Compound  Symmetry  Case  Theory  Remark  Paramagnet's electronic thermal conductivity at 600 K by DMFT [W/(m K)]
Fe3GaSi2  P-3m1  double counting: fixed, bands: r2scan, kelvin: 600  r²SCAN+DMFT at 600 K with a fixed double counting  with mostly assumed scattering  41.3
LiCo3Ga4  Pmmm  -  r²SCAN+DMFT at 600 K with a fixed double counting  with mostly assumed scattering  28.8
ScCo6Ge6  P6/mmm  -  r²SCAN+DMFT at 600 K with a fixed double counting  with mostly assumed scattering  22.3
W3Mn2  P4/mmm  double counting: fixed, bands: r2scan, kelvin: 600  r²SCAN+DMFT at 600 K with a fixed double counting  with mostly assumed scattering  45.6
TiTa2O6  P-1  -  r²SCAN+DMFT at 600 K  with mostly assumed scattering  1.4